Calculated properties

compound, system, functional, remark, result
a-InZnO (In:Zn = 2:1), "O atom (neighbours In at 2.13 Å (which has 6 O), In at 2.17 Å (5 O), In at 2.18 Å (5 O), In at 2.24 Å (5 O)), melt-quench model no. 2, without defects", r2SCAN ΔSCF, not checked against measurements; a learned potential made the glass, core-electron binding energy shift ΔCEBE of O 1s from the O mean in the defect-free film -0.10 eV
amorphous Al₂O₃ surface with OH at an areal density of 7.2 nm⁻², "O atom (bonded to C, and to Al of the surface) of intact adsorbed acetic acid, coverage 0.90 × 10¹⁴ cm⁻²", r2SCAN ΔSCF on r2SCAN+rVV10 geometries, "not checked against measurements; one small patch, and a learned potential made the glass; the surface is metastable, as it has a lower form", "O 1s core-level shift with respect to C-bound O in gaseous AcOH -0.04 eV; O 1s XPS shift due to initial-state effects, relative to C-bound O in AcOH vapor 1.06 eV; core-hole screening part of the O 1s CLS relative to O bonded to C in an isolated AcOH molecule -1.10 eV"
amorphous ZrO2 on amorphous Al2O3, O atom (bonded to 1 H at 0.96 Å and 3 Zr at 2.21 to 2.40 Å; bonded to the added H; 0.5 Å into the amorphous ZrO2 from the interface) at interstitial H (charge +1; at the interface) in a stack, r2SCAN ΔSCF on HSE06 geometries, atoms' shifts narrowly missed their lab check; one small model of the interface, O 1s chemical shift from the average binding energy in the bulk-like region of the amorphous ZrO₂ in the absence of the defect 2.61 eV
α-cristobalite SiO2(101) with 4.9 single silanols per nm², "O atom (in C2H7O3Si; bonded to H and Si; accepting an H bond from O, donating an H bond to O) of the adsorbed product of the step O-Si(nPr)(OMe)2* + H2O → O-Si(OH)(OMe)2* + C3H8 (earlier: Si(nPr)(OMe)3 binds at O-H and loses OMe as MeOH), coverage 0.61 per nm²", PBEsol ΔSCF on r2SCAN+rVV10 geometries, not checked against measurements; the product may have lower forms, "O 1s XPS peak shift in binding energy, referenced to O with 2 bonded H neighbours in H₂O vapour -1.40 eV"